r²SCAN run on Ni4RhPt5 (space group P4/mmm, No. 123) finished: unscreened plasma energy of free electrons = 6.66 eV, least unscreened plasma energy over polarisations = 5.82 eV, lowest plasmon = 22.62 eV, plasmonic quality −ε1/ε2 at 633 nm = 0.74, sunlight absorbed by an opaque piece = 26 %, daylight through a 10 nm film = 18 %
r²SCAN run on Li5InO4 (space group P2/m, No. 10) finished: volume = 9.1 Å³/atom
r²SCAN+rVV10 run on C16H11BrO (space group Pc) finished: volume = 10.2 Å³/atom
r²SCAN+U run on Bi2NiAlO6 (space group R3) finished: elastic constant (C11) = 264 GPa, elastic constant (C12) = 127 GPa, elastic constant (C13) = 67.6 GPa, elastic constant (C33) = 174 GPa, elastic constant (C44) = 67.2 GPa, elastic constant (C14) = 5.9 GPa
r²SCAN+rVV10 run on K3NpSn2Se6 (space group C2/m) finished: states at the Fermi level = 0.32 per eV per atom
r²SCAN+U run on InVO(PO4) (space group P-1, No. 2) finished: elastic constant (C45) = 8.4 GPa, elastic constant (C46) = -5.2 GPa, elastic constant (C56) = 7.9 GPa
r²SCAN+rVV10 run on CsEuVS4 (space group P21/m, No. 11) finished: mean Bader basin volume (Cs) = 38.0 Å³, mean Bader basin volume (Eu) = 19.3 Å³, mean Bader basin volume (V) = 9.5 Å³, mean Bader basin volume (S) = 31.8 Å³
r²SCAN+rVV10 run on Tl3NpSb2Se6 (space group C2/m, No. 12) finished: hole mass (at 9° from [10−1]) = 1.3 m_e, hole mass (at 14° from [101]) = 2.4 m_e, hole mass (along b) = 6.0 m_e